Calculated properties

GGA-PBEsol run on cobalt zinc hydride Co₃ZnH (R3m, No. 160) finished: largest local moment = 1.54 μB, magnetization = 0.00 T, spin polarization ratio at the Fermi energy (absolute value) = 0.0 %, lowest energy among non-FM spin configurations, referenced to FM = -7 meV per magnetic atom
r2SCAN+rVV10 run on sodium tin selenide Na₄SnSe₄ (P4̄2₁c, No. 114) finished: E_f = -1.08 eV/atom